{"compound": "InGaZnO4 (amorphous, low density, 5.24 g/cm³)", "system": "O atom (bonded to 2 In and 1 Ga; 3.72 Å from the defect) at interstitial H (charge -1; as H on metal; nearest metals In at 1.8 Å, In at 1.9 Å, Zn at 2.6 Å, Ga at 2.8 Å and In at 3.4 Å)", "method": "r²SCAN", "remark": "not checked against measurements; a learned potential made the glass; usually not the lowest form at this charge; includes a lasting rearrangement of the glass; without the cell's charged background, about 0.2 eV higher per unit of positive charge; with the core hole its sign may differ", "initial-state O 1s binding-energy shift (relative to its element's mean in the defect-free film) [eV]": 0.36, "initial-state O 1s binding-energy shift (relative to the same atom without the defect) [eV]": 0.12}
{"compound": "amorphous In-Ga-Zn-O (In:Ga:Zn = 5:1:6)", "system": "O atom (bonded to 1 In and 3 Zn; 2.63 Å from the defect) at an O vacancy (charge +2; the missing O was bonded to 1 In and 3 Zn; nearest metals Zn at 2.0 Å, In at 2.3 Å, Zn at 2.4 Å, Zn at 2.5 Å and In at 3.6 Å)", "method": "r²SCAN", "remark": "not checked against measurements; a learned potential made the glass; without the cell's charged background, about 0.2 eV higher per unit of positive charge; with the core hole its sign may differ", "initial-state O 1s binding-energy shift (relative to its element's mean in the defect-free film) [eV]": 0.15, "initial-state O 1s binding-energy shift (relative to the same atom without the defect) [eV]": 0.82}
{"compound": "amorphous In-Ga-Zn-O (In:Ga:Zn = 1:1:2)", "system": "O atom (neighbours Zn at 1.98 Å (which has 4 O), In at 2.12 Å (4 O), In at 2.12 Å (6 O), In at 2.35 Å (5 O); 3.92 Å from the defect) at interstitial H (charge -1; as H on metal; nearest metals In at 1.8 Å, In at 1.9 Å, Zn at 2.2 Å, Zn at 2.9 Å and Zn at 3.2 Å)", "method": "r²SCAN", "remark": "not checked against measurements; a learned potential made the glass; usually not the lowest form at this charge; includes a lasting rearrangement of the glass; without the cell's charged background, about 0.2 eV higher per unit of positive charge; with the core hole its sign may differ", "initial-state O 1s binding-energy shift (relative to its element's mean in the defect-free film) [eV]": 0.10, "initial-state O 1s binding-energy shift (relative to the same atom without the defect) [eV]": 0.25}
{"compound": "In2O3 with an amorphous structure", "system": "O atom (of a hydroxyl; neighbours In at 2.24 Å (which has 5 O), In at 2.31 Å (6 O), In at 2.44 Å (5 O); H at 0.972 Å; 0.97 Å from the defect) at interstitial H (charge -1; as a hydroxyl; nearest metals In at 2.6 Å, In at 2.7 Å, In at 2.7 Å, In at 3.2 Å and In at 3.2 Å)", "method": "r²SCAN", "remark": "not checked against measurements; a learned potential made the glass; it may ionize in a larger cell; metals trap two of the electrons, and in HSE06 such forms are almost never as stable as charge +1; includes a lasting rearrangement of the glass; without the cell's charged background, about 0.2 eV higher per unit of positive charge; with the core hole its sign may differ", "initial-state O 1s binding-energy shift (relative to its element's mean in the defect-free film) [eV]": 0.98, "initial-state O 1s binding-energy shift (relative to the same atom without the defect) [eV]": 1.01}